{"formula": "tetragonal YFe4Ge2", "sg": "P4_2/mnm", "xc": "r2SCAN", "calculated band gap [eV]": 0.00}
{"formula": "TlSe-type InGaTe2", "sg": "I4/mcm", "case": "(100) surface, 8.3 Å film", "xc": "LDA", "calculated band gap [eV]": 0.38}
{"formula": "tetragonal SrLa4Pt4(1 0 0) surface", "sg": "I4/m", "case": "4.8 Å thick", "xc": "HSE06", "calculated band gap [eV]": 0.00}
{"formula": "tetragonal Hf5In3(1 1 0) surface", "sg": "P4/mmm", "case": "6.5 Å thick", "xc": "r²SCAN+D3(BJ)", "calculated band gap [eV]": 0.00}
{"formula": "orthorhombic Ti2TaVO8", "sg": "Imm2", "xc": "HSE06", "remark": "doubtful", "calculated band gap [eV]": 2.19}
{"formula": "orthorhombic LaGaSe2(1 1 0) surface", "sg": "Pmc2_1", "case": "10.2 Å thick", "xc": "HSE06", "calculated band gap [eV]": 1.32}
{"formula": "Sc2IrO6", "sg": "P42/mnm", "case": "(001) surface, 14.0 Å film", "xc": "PBEsol", "calculated band gap [eV]": 0.00}
{"formula": "monoclinic NbWMoSe6", "sg": "Cm", "case": "two-dimensional crystal, 1L nanosheet", "xc": "rVV10", "calculated band gap [eV]": 0.00}
{"formula": "orthorhombic MnFeGe(0 1 0) surface", "sg": "Pmmn", "case": "3.8 Å thick", "xc": "HSE12s", "calculated band gap [eV]": 0.00}
{"formula": "orthorhombic mercuric selenide(1 0 0) surface", "sg": "Pmmn", "case": "6.5 Å thick", "xc": "HISS+SOC", "calculated band gap [eV]": 1.69, "experiment": "bulk HgSe (F-43m): band gap 0.0 eV (zero-gap material)"}
{"formula": "cubic Y3GeC", "sg": "Pm-3m", "xc": "HSE06", "calculated band gap [eV]": 0.00}
{"formula": "Cu2ZnCl4", "sg": "I-42m", "xc": "HSE06", "calculated band gap [eV]": 3.14}